Calculated properties

## Hg₄As (R3̄m, no. 166)
WC results
remark: doubtful: it includes the strain energy of another functional's geometry
formation energy from the elements: 0.16 eV per atom

## Na₂RbS₃ (Amm2, no. 38)
PET-MAD-S 1.6 (machine-learned potential) results
formation energy from the elements: -1.02 eV per atom

## Gd₂AuSn₄ (P4̄m2, no. 115)
SevenNet-0 (machine-learned potential) results
formation energy from the elements: -0.59 eV per atom

## LaV₂PbO₆ (Cmmm, no. 65)
PBE+U results
formation energy from the elements: -2.66 eV per atom

## Heusler TaRu₂Al
GGA-PBE results
formation energy from the elements: -0.71 eV per atom

## HfZrMoN₃ (P3m1, no. 156)
r2SCAN+rVV10 results
remark: doubtful: it includes the strain energy of another functional's geometry
formation energy from the elements: -1.40 eV per atom

## Sc₃InN₄ (R3̄m, no. 166)
GGA-PBEsol results
formation energy from the elements: -1.48 eV per atom

## rutile SnO₂ (P4₂/mnm, no. 136), started as rutile
LDA results
formation energy from the elements: -1.91 eV per atom
measured: formation enthalpy = -581 kJ/mol (cassiterite, 298 K)

## MoIr (R3̄m, no. 166)
r²SCAN results
formation energy from the elements: -0.12 eV per atom

## FeAu₂Ni (P4/mmm, no. 123)
vdW-DF-C09 results
remark: not the ground state; doubtful: it includes the strain energy of another functional's geometry
formation energy from the elements: 0.20 eV per atom

## C15 ZrV2 (Fd-3m)
rVV10 results
remark: doubtful: it includes the strain energy of another functional's geometry
formation energy from the elements: 0.05 eV per atom

## Hf3N2O3 (Cmc21)
MACE-MPA-0 (machine-learned potential) results
formation energy from the elements: -2.81 eV per atom

## FeCoNi2 (F-43m)
GGA-PBE results
remark: doubtful: it includes the strain energy of another functional's geometry
formation energy from the elements: 0.04 eV per atom

## LaNbInC (P6₃mc, no. 186)
r²SCAN results
formation energy from the elements: -0.38 eV per atom

## TaVO5 (Pm)
GGA-PBE results
formation energy from the elements: -2.49 eV per atom

## AsS (Fm3̄m, no. 225)
LDA results
formation energy from the elements: 0.03 eV per atom
measured: AsS (α, realgar, P21/c): formation enthalpy = -31.8 kJ/mol (298.15 K)

## MnTe (Fm3̄m, no. 225)
GGA-PBEsol results
remark: not the ground state
formation energy from the elements: 0.06 eV per atom
measured: MnTe (NiAs type, P63/mmc): formation enthalpy = -0.5768 eV/atom

## InGa₂AlSb₄ (Cm, no. 8)
revPBE results
remark: doubtful: it includes the strain energy of another functional's geometry
formation energy from the elements: -0.16 eV per atom

## Ge2Sb2Se2Te3 (Cm)
MACE-MPA-0 (machine-learned potential) results
formation energy from the elements: -0.13 eV per atom

## Sn₅Si₃ (Cm, no. 8)
optB88-vdW results
formation energy from the elements: 0.18 eV per atom

## Ti₄PdNi₃Si₄ (Pm, no. 6)
r2SCAN+rVV10 results
remark: doubtful: it includes the strain energy of another functional's geometry
formation energy from the elements: -0.88 eV per atom

## Cs₂LiAlI₆ (P4/mmm, no. 123)
WC results
formation energy from the elements: -1.52 eV per atom

## Sn₆SSe₃Te₂ (Pm, no. 6)
GGA-PBEsol results
formation energy from the elements: -0.39 eV per atom

## HfTa₃Se₅O₃ (Pmm2, no. 25)
r²SCAN results
remark: doubtful: it includes the strain energy of another functional's geometry
formation energy from the elements: -1.59 eV per atom

## GeSi₂C₃ (P3m1, no. 156)
LDA results
remark: doubtful: it includes the strain energy of another functional's geometry
formation energy from the elements: 0.49 eV per atom

## In₄AlPAs₄ (Cm, no. 8)
GGA-PBEsol results
formation energy from the elements: -0.24 eV per atom

## TlGaSeTe (P3m1)
LDA results
remark: doubtful: it includes the strain energy of another functional's geometry
formation energy from the elements: -0.21 eV per atom

## ScInGaAlN4 (P1), P1 order with 67% unlike pairs
PET-OMAD-S (machine-learned potential) results
formation energy from the elements: -0.93 eV per atom

## Ca₂HfZrO₆ (Fm3̄m, no. 225)
GGA-PBE results
remark: doubtful: it includes the strain energy of another functional's geometry
formation energy from the elements: -3.22 eV per atom

## VSn₃S₄Se₄ (P3̄m1, no. 164)
GGA-PBE results
remark: doubtful: it includes the strain energy of another functional's geometry
formation energy from the elements: -0.35 eV per atom

## HfZr₂TiO₈ (P4̄m2, no. 115)
r²SCAN results
remark: doubtful: it includes the strain energy of another functional's geometry
formation energy from the elements: -3.63 eV per atom

## AgCo5Sn2 (Pm)
MACE-MPA-0 (machine-learned potential) results
formation energy from the elements: 0.17 eV per atom